Calculated properties

When bromine trapped by the iridium vacancy in IrAl [Pm-3m] is calculated with r²SCAN+rVV10 on rescaled r²SCAN geometries (remark: not checked against measurements; the real crystal is probably full of vacancies, unlike this ideal one; the small cell strains the interstitial, raising its energy), the common logarithm of the vacancy content per matrix atom that puts half of the Br in Br–vacancy complexes at 100 °C is -75.3, the common logarithm of the vacancy content per matrix atom that puts half of the Br in Br–vacancy complexes at 400 °C is -42.1 and the common logarithm of the vacancy content per matrix atom that puts half of the Br in Br–vacancy complexes at 800 °C is -26.7.
We ran r²SCAN+rVV10 on rescaled r²SCAN geometries on bromine trapped by the aluminum vacancy in Al3Sc (scandium trialuminide) [Pm-3m] (remark: not checked against measurements) and found that its common logarithm of the vacancy content per matrix atom that puts half of the Br in Br–vacancy complexes at 100 °C is -51.3, its common logarithm of the vacancy content per matrix atom that puts half of the Br in Br–vacancy complexes at 400 °C is -28.5 and its common logarithm of the vacancy content per matrix atom that puts half of the Br in Br–vacancy complexes at 800 °C is -17.9.
We ran r²SCAN+rVV10 on rescaled r²SCAN geometries on bromine trapped by the nitrogen vacancy in Ti2N (dititanium nitride) [P42/mnm] (remark: not checked against measurements) and found that its common logarithm of the vacancy content per matrix atom that puts half of the Br in Br–vacancy complexes at 100 °C is -24.1, its common logarithm of the vacancy content per matrix atom that puts half of the Br in Br–vacancy complexes at 400 °C is -13.2 and its common logarithm of the vacancy content per matrix atom that puts half of the Br in Br–vacancy complexes at 800 °C is -8.0.
We ran RPBE on rescaled r²SCAN geometries on bromine trapped by the titanium vacancy in TiAl3 (titanium trialuminide) [I4/mmm] (remark: not checked against measurements) and found that its common logarithm of the vacancy content per matrix atom that puts half of the Br in Br–vacancy complexes at 100 °C is -45.0, its common logarithm of the vacancy content per matrix atom that puts half of the Br in Br–vacancy complexes at 400 °C is -25.0 and its common logarithm of the vacancy content per matrix atom that puts half of the Br in Br–vacancy complexes at 800 °C is -15.7.
When one bromine atom captured by a single vacancy in Ni (nickel) [Fm-3m] (ferromagnetically ordered) is calculated with RPBE (remark: not checked against measurements; the small cell strains the interstitial, raising its energy), the common logarithm of the vacancy content per matrix atom that puts half of the Br in Br–vacancy complexes at 100 °C is -65.9, the common logarithm of the vacancy content per matrix atom that puts half of the Br in Br–vacancy complexes at 400 °C is -36.7 and the common logarithm of the vacancy content per matrix atom that puts half of the Br in Br–vacancy complexes at 800 °C is -23.2.